Computed values

With r²SCAN, we obtain for Cr8Co in I4/mmm (uniaxially strained by +1.2% along [100]) (remark: doubtful) a volume of 11 Å³ per atom.
Calculations on BeCu2ZrS4 in I-42m with B3LYP yield a volume of 19 Å³ per atom.
With GGA-PBEsol, we obtain for Ti3Co5 in Cmmm (-0.5% uniaxial strain along [001]) a volume of 12 Å³ per atom.
Calculations on Ag5Al2 in I4/mmm (under 2.5 GPa pressure) with PBEsol+SOC yield a volume of 16 Å³ per atom.
With r²SCAN, we obtain for Sc2GeSe in C2/c a volume of 21 Å³ per atom.
Calculations on ZrTaTi2V2Ru2 in P-4m2 with GGA-PBEsol yield a volume of 15 Å³ per atom.
Calculations on Pb5S3Se2 in Immm with GGA-PBEsol yield a volume of 27 Å³ per atom.
Calculations on Nb2GaC MAX phase with revTPSS yield a volume of 14 Å³ per atom.
Calculations on Mg2Mn2S3Se in Cm with HSE yield a volume of 23 Å³ per atom.
Calculations on Bi2SO5 in P1 (under 5 GPa pressure) with GGA-PBEsol yield a volume of 13 Å³ per atom.
With rVV10, we obtain for Zr2S3Se in Fmm2 (under 12 GPa pressure) a volume of 18 Å³ per atom.
Calculations on Mg2Pd5Ag3Au2 in Cm with PET-OMat-S (machine-learned potential) yield a volume of 17 Å³ per atom.